{"formula": "Ti2CrCo", "sg": "P4/mmm", "case": "neutral Co vacancy, 32-atom cell, from the pure elements", "xc": "PET-OMat-S (machine-learned potential)", "E_f [eV]": 1.77}
{"formula": "Ba2ZnIn", "sg": "Fm-3m, cubic", "case": "(110) facet, film thickness 11.6 Å", "xc": "HSE", "remark": "doubtful: it includes the strain energy of another functional's geometry", "specific surface energy [J m⁻²]": 0.42}
{"formula": "Mg2Sc2CoPd7Ga4", "sg": "Immm", "case": "close pair", "xc": "r²SCAN", "density of electronic states g(E) within roughly 0.4 eV on either side of the Fermi level [states/eV per atom]": 0.487, "pair interaction energy E_int (negative values indicate attraction) [eV]": 0.577}
{"formula": "K2BaSnI6", "sg": "R3, rhombohedral", "case": "cesium incorporated on the potassium sublattice (site 1 of 2), 1-in-6 replacement", "xc": "MACE-MPA-0 (machine-learned potential)", "substitutional energy [eV]": -0.12}
{"formula": "V5Sb4", "sg": "I4/m, tetragonal", "case": "(110) facet, film thickness 20.7 Å", "xc": "r2SCAN+D3(BJ)+SOC", "vacuum work function [eV]": 4.40}
{"formula": "LaAgMo2O8", "sg": "I-4", "xc": "PET-OMat-S (machine-learned potential)", "modulus of rigidity (Hill average) [GPa]": 22.34, "E_VRH [GPa]": 60.59, "elastic constant C11 [GPa]": 106.5, "elastic constant C12 [GPa]": 58.91, "elastic constant C13 [GPa]": 50.75, "elastic constant C33 [GPa]": 98.57}
{"formula": "LaAgInGa", "sg": "F-43m, cubic", "case": "(110) facet, film thickness 5.0 Å", "xc": "r²SCAN", "ionization energy [eV]": 3.39}
{"formula": "CuCoSnS4", "sg": "Imma, orthorhombic", "xc": "r²SCAN", "unit-cell edge length a [angstrom]": 7.004, "b [angstrom]": 7.137, "c-axis lattice parameter [angstrom]": 9.985}
{"formula": "MgZn3Pt6Si2", "sg": "R3m", "xc": "PET-OMAD-S (machine-learned potential)", "highest phonon frequency at q = 0 for the cell used in the calculation [cm⁻¹]": 507.8}
{"formula": "Sc4RhAu2Ag", "sg": "R-3m, rhombohedral", "xc": "SevenNet-0 (machine-learned potential)", "elastic constant C44 [GPa]": 9.79, "Voigt-Reuss-Hill Poisson ratio ν_VRH": 0.442, "isotropic aggregate VP [km s⁻¹]": 3.596, "isotropic aggregate VS [km s⁻¹]": 1.158, "θD from elastic constants [K]": 146.3}
{"formula": "RhCuAl", "sg": "Fmmm, orthorhombic", "xc": "N12", "remark": "doubtful: it relaxed to a cell whose proportions differ from the given one's by over 8%", "volume [Å³/atom]": 14.7}
{"formula": "MgInBi", "sg": "F-43m, cubic", "xc": "PET-OMAD-S (machine-learned potential)", "isotropic aggregate VP [km s⁻¹]": 2.488, "isotropic aggregate VS [km s⁻¹]": 0.859, "θD from elastic constants [K]": 94.90}
{"formula": "Li2AgBiCl6", "sg": "R3, rhombohedral", "case": "titanium incorporated on the bismuth sublattice, 1-in-4 replacement", "xc": "GGA-PBEsol", "total magnetic moment per cell [Bohr magnetons]": 1, "max. atomic spin moment ms [Bohr magnetons]": 0.832}
{"formula": "Sr2MgAu4Si3", "sg": "P-4m2, tetragonal", "case": "neutral gold self-interstitial, 40 atoms per supercell", "xc": "HSE", "density of electronic states g(E) within roughly 0.4 eV on either side of the Fermi level [states/eV per atom]": 0.302}
{"formula": "Mg3La2YAg3", "sg": "Amm2", "xc": "LAK", "density of electronic states g(E) within roughly 0.4 eV on either side of the Fermi level [states/eV per atom]": 0.857}
{"formula": "Hf2PtS2TeSe3", "sg": "Cm", "xc": "rev-vdW-DF2", "energy relative to the composition-weighted average of Hf2PtS2Se4 and Hf2PtS2Te4 in their Cm forms [meV atom⁻¹]": 27.24}
{"formula": "L12 PtNi3", "sg": "Pm-3m, cubic", "xc": "r²SCAN", "density of electronic states g(E) within roughly 0.2 eV on either side of the Fermi level [states/eV per atom]": 1.226, "average Fermi velocity [10⁵ m/s]": 2.991, "spin polarization around the Fermi energy [%]": -74.62, "max. atomic spin moment ms [Bohr magnetons]": 0.879}
{"formula": "Mo3S2SeTe3", "sg": "Cm, monoclinic", "case": "indium incorporated on the molybdenum sublattice (next to 1 S, 2 Se and 3 Te), 1-in-15 replacement", "xc": "rVV10", "total magnetic moment per cell [Bohr magnetons]": 3, "max. atomic spin moment ms [Bohr magnetons]": 0.335}
{"formula": "TlHfS2Cl", "sg": "P21/m", "xc": "MS1", "remark": "doubtful", "directionally averaged hole effective mass (harmonic mean) [m0]": 1.006}
{"formula": "monoclinic tungsten diphosphide", "case": "neutral carbon interstitial, 36 atoms per supercell", "xc": "r2SCAN+SOC", "density of electronic states g(E) within roughly 0.4 eV on either side of the Fermi level [states/eV per atom]": 0.274}
{"formula": "AgSnCl3", "sg": "R-3, rhombohedral", "xc": "HSE", "unit-cell edge length a [angstrom]": 7.347, "c-axis lattice parameter [angstrom]": 18.33, "mass per unit volume [g/cc]": 3.871, "mean nearest-neighbor separation [angstrom]": 2.673, "shortest interatomic distance [angstrom]": 2.664}
{"formula": "Sc2S", "sg": "P4/nmm", "case": "neutral O interstitial, 24-atom cell", "xc": "HISS", "density of electronic states g(E) within roughly 0.4 eV on either side of the Fermi level [states/eV per atom]": 0.537}
{"formula": "Ta2NbMoB4", "sg": "Amm2, orthorhombic", "case": "neutral boron vacancy (site 1 of 3), pure-element reservoirs, 24-atom supercell", "xc": "PBEsol+SOC", "E_f [eV]": 2.42}
{"formula": "AgAlSe2O8", "sg": "C2/m, monoclinic", "xc": "GGA-PBEsol", "B0 [GPa]": 45}
{"formula": "Pt3Cu4", "sg": "R3, rhombohedral", "xc": "HSE", "density of electronic states g(E) within roughly 0.4 eV on either side of the Fermi level [states/eV per atom]": 0.426}
{"formula": "SrCl4", "sg": "P-1", "case": "(100) surface, 5.1 Å film", "xc": "HSE", "calculated minimum direct band gap [eV]": 4.512}
{"formula": "Ni3Cu3Al2", "sg": "R3m, rhombohedral", "case": "silver incorporated on the copper sublattice (next to 4 Al, 1 Cu and 3 Ni), 1-in-12 replacement", "xc": "GGA-PBEsol", "substitutional energy [eV]": 0.73}
{"formula": "Ti2TaSb", "sg": "P4/mmm", "xc": "SevenNet-0 (machine-learned potential)", "elastic constant C44 [GPa]": 25.92, "Voigt-Reuss-Hill Poisson ratio ν_VRH": 0.400, "isotropic aggregate VP [km s⁻¹]": 4.215, "isotropic aggregate VS [km s⁻¹]": 1.720, "θD from elastic constants [K]": 219.1}
{"formula": "SrPtIn4", "sg": "Cmcm, orthorhombic", "case": "(110) facet, film thickness 13.2 Å", "xc": "HSE", "calculated energy band gap [eV]": 0.00}
{"formula": "HfTiS2Se2", "sg": "Pm, monoclinic", "case": "2D sheet, N = 3 layers", "xc": "r²SCAN", "CBM depth below vacuum [eV]": 5.62}
{"formula": "Ba2H3I", "sg": "P-3m1, trigonal", "case": "(11-20) facet, film thickness 8.9 Å", "xc": "DFT-LDA", "CBM depth below vacuum [eV]": 1.28}
{"formula": "strontium selenate (SrSeO4)", "sg": "I4_1/a, tetragonal", "case": "(001) facet, film thickness 9.1 Å", "xc": "HSE", "CBM depth below vacuum [eV]": 2.65}